Simulation summary

N substituting for Se in CuP2Se (#61) was studied in r2SCAN+rVV10 with HSE06 band edges, where its photoluminescence linewidth at 300 K for recombination of a valence-band hole with the defect in charge state -1 equals 0.18 eV.

Within r2SCAN with HSE06 band edges, O vacancy in Ca3Al2O6 (I4/mmm) (site 8g at 0 0.5 0.08) is found to have a photoluminescence linewidth at 300 K for recombination of a valence-band hole with the defect in charge state +1 of 0.81 eV.

C substituting for O in ceria (cerium(IV) oxide) was studied in DD-RSH-CAM (remark: further charges may be stable), where its photoluminescence linewidth at 300 K for recombination of a valence-band hole with the defect in charge state -1 equals 0.53 eV.

Within r2SCAN with HSE06 band edges, an O interstitial in β-magnesium diphosphate is found to have a PL FWHM (300 K, electron capture, initial charge -1) of 1.03 eV.